| crystal | system | theory | remark | ΔE<sub>rxn</sub> (separated reactants → adsorbed products) [eV] |
|---|---|---|---|---|
| a-HfO<sub>2</sub> with a surface OH coverage of 6.7 per nm² | reaction [CH3S]* + HfCl4 → Cl* + [CH3S]HfCl3 at a full inhibitor layer of methanethiol (bound by MeSH + OH* → CH3S* + H2O; 3.3 per nm²), less one molecule per cell,, cell footprint 1.19 nm² | ωB97M-V//r2SCAN+rVV10 | not checked against measurements; in the adsorbed product the ligand only bridges to the surface; one patch of a glass that a learned potential made | -1.67 |